DFT results

## low-density amorphous InGaZnO4 (5.53 g/cm³), Ga atom (bonded to 4 O; 3.39 Å from the defect) at interstitial H (charge -1; as a hydroxyl; nearest metals Zn at 2.4 Å, Zn at 2.5 Å, Zn at 2.6 Å, In at 3.3 Å and Ga at 3.4 Å)
HSE06 on r²SCAN geometries results
remark: such values missed their lab check; a learned potential made the glass; it may ionize in a larger cell; metals trap two of the electrons, and in HSE06 such forms are almost never as stable as charge +1; includes a lasting rearrangement of the glass
quadrupole coupling C_Q of ⁷¹Ga: -12.5 MHz